Simulation summary

LAK on r2SCAN geometries gives an In atom (neighbours O at 2.09, 2.09, 2.28 and 2.34 Å; nearest metal Zn at 3.00 Å; 1.6 Å from the defect) with the most spin in its sphere at an O vacancy with one H 4.7 Å away (charge 0; as H on metal; the missing O was bonded to 1 In and 2 Zn; the metals nearest to the vacant site are In at 1.6 Å, Zn at 2.2 Å, Zn at 2.4 Å, Zn at 3.1 Å and Ga at 3.4 Å) in amorphous In-Ga-Zn oxide (In:Ga:Zn = 1:1:2) (remark: not checked against measurements; a learned potential made the glass; it may ionize in a larger cell; the isotropic part lacks core polarization; this form is never the stable one in HSE06) an isotropic hyperfine parameter a for In-115 of 3378 MHz, a smallest-magnitude principal value of the ¹¹⁵In hyperfine tensor of 3297 MHz, a ¹¹⁵In HFCC (intermediate-magnitude principal component) of 3304 MHz and a principal hyperfine parameter Aii of ¹¹⁵In (largest in magnitude) of 3533 MHz. r2SCAN predicts that an In atom (neighbours O at 2.12, 2.13, 2.14, 2.14 and 2.15 Å; H at 2.07 Å; nearest metal Zn at 2.92 Å; 2.07 Å from the defect) at an O vacancy holding one H (charge 0; as H on metal; the missing O was bonded to 3 In; nearest metals Ga at 2.0 Å, In at 2.3 Å, In at 2.3 Å, In at 2.6 Å and In at 3.7 Å) in amorphous In-Ga-Zn-O (In:Ga:Zn = 4:1:1) (remark: not checked against measurements; a learned potential made the glass; the structure isn't a minimum in HSE06; it may ionize in a larger cell; this method's Ga and In couplings were 30 to 70% too small in two measured radicals; the isotropic part lacks core polarization; this form is never the stable one in HSE06) has an isotropic hyperfine parameter a for In-115 of 122 MHz, a smallest-magnitude principal value of the ¹¹⁵In hyperfine tensor of 107 MHz, a ¹¹⁵In HFCC (intermediate-magnitude principal component) of 109 MHz and a principal hyperfine parameter Aii of ¹¹⁵In (largest in magnitude) of 150 MHz.